Calculated properties

Calculations on polar orthorhombic Hf0.5Zr0.5O2 (space group Pca2₁) ((011) film at +3% biaxial strain, one quasi-random Hf16Zr16O64 cell, uniform polarization reversal through the tetragonal structure) with r2SCAN+rVV10 (remark: this method missed its lab check; the tetragonal structure is distorted; real films switch at far lower fields) yield a forward-switching intrinsic E_c, from the steepest gradient of the energy–polarization path of 10.5 MV/cm and a backward intrinsic coercive field (maximum-slope estimate from the switching path) of 19.9 MV/cm.
With LDA, we obtain for Hf0.5Zr0.5O2:Sn (Pca2₁, Sn on 6.25% of cation sites) ((001) film at +2% biaxial strain, one quasi-random Hf15Zr15Sn2O64 cell, uniform polarization reversal with oxygen crossing the cation planes, through Pbcm) (remark: the same calculation in r2SCAN+rVV10 missed its lab check; real films switch at far lower fields) a forward-switching intrinsic E_c, from the steepest gradient of the energy–polarization path of 14.9 MV/cm and a backward intrinsic coercive field (maximum-slope estimate from the switching path) of 15.0 MV/cm.